HSE06 hybrid DFT run on MnBPO (No. 26) finished: theoretical band gap = 0.51 eV
HSE06 hybrid DFT run on Sm2EuBeO5 (No. 14) (remark: 4f levels left out) finished: theoretical band gap = 2.50 eV